Computed values

Crystal  Case  Theory  Remark  Permeation barrier (highest point on the lowest-barrier path through the glass, relative to the free gas) [eV]  Activation energy for diffusion, from the most stable site to the top of the easiest path through the glass [eV]
amorphous SiO2 of ordinary density, built by bond switching  one He atom, at one cell's bottleneck, in a ring of 9 Si and 9 O atoms, centred 2.1 Å from the nearest atom of the undisturbed glass, closest contact He to O 2.32 Å  rev-vdW-DF2 on r²SCAN+rVV10 geometries  the same calculation in r2SCAN+rVV10 missed its lab check on average over such films; the glass is a bond-switching model  0.31  0.36